DFT results

* NaLiMgCl4 (P2/m): SCAN+rVV10 hole effective mass (harmonic mean over directions) 1.479 m0
* Na3InCl6 (R-3): r2SCAN+D3(BJ)-ATM (remark: doubtful) hole effective mass (harmonic mean over directions) 4.456 m0